Computed values

1. monoclinic HfO2 (P21/c), interstitial Pd, in the lowest form on its migration path: HSE06 (remark: not checked against measurements) relaxation volume ΔV$_{rel}$ of the +2 charge state, Fermi energy at the valence band edge 10.7 Å^3, relaxation volume (charge state +2, electron reservoir at the CBM) 10.8 Å^3
2. 3C-SiC (F-43m), interstitial Ti, in the lowest form on its migration path: HSE06 (remark: not checked against measurements) relaxation volume ΔV$_{rel}$ of the +4 charge state, Fermi energy at the valence band edge 16.3 Å^3, relaxation volume (charge state +4, electron reservoir at the CBM) 14.7 Å^3
3. beta-Si3N4 (P63/m), C on N's site, in its lowest form at each charge: DD-r2SCAN (remark: not checked against measurements) relaxation volume in charge state 0 4.1 Å^3
4. HfZrO$_4$ (Pc, No. 7), hafnium-site titanium (Ti$_{Hf}$), alloy with ordered site occupancies, energetically preferred defect structure taken separately for each charge: HSE06 (remark: not checked against measurements) relaxation volume ΔV$_{rel}$ of the -1 charge state, Fermi energy at the valence band edge -0.8 Å^3, relaxation volume (charge state -1, electron reservoir at the CBM) -2.5 Å^3
5. Nb (Im$\bar{3}$m, No. 229), nitrogen interstitial defect (N$_{i}$), lowest-energy site, N coordinated by 6 Nb: r2SCAN (remark: rough, from a coarse k-mesh) defect relaxation volume 7.3 Å^3
6. InGaZnO4 (P2/m), Zr on Ga's site, with its cations ordered, in its lowest form at each charge: HSE06 (remark: not checked against measurements) relaxation volume ΔV$_{rel}$ of the +1 charge state, Fermi energy at the valence band edge 12.0 Å^3, relaxation volume (charge state +1, electron reservoir at the CBM) 15.7 Å^3, gradient of formation energy against tensile biaxial strain, (001) plane, charge +1, p-type limit (E$_F$ at VBM) 47 meV/%, linear coefficient of E$_f$(ε) for uniaxial stress in the [100] direction, ε > 0 in tension, charge state +1, ε$_F$ at the VBM 17 meV/%
7. cubic In$_2$O$_3$, calcium interstitial defect (Ca$_{i}$), in the most stable geometry along its diffusion pathway: HSE06 (remark: not checked against measurements) relaxation volume ΔV$_{rel}$ of the +2 charge state, Fermi energy at the valence band edge 15.9 Å^3, relaxation volume (charge state +2, electron reservoir at the CBM) 27.8 Å^3
8. alpha-Al$_2$O$_3$, oxygen monovacancy complexed with oxygen-site carbon (V$_{O}$–C$_{O}$), in the most stable geometry along its diffusion pathway: r2SCAN (remark: a rival form or path lies close; not checked against measurements) relaxation volume in charge state 0 8.1 Å^3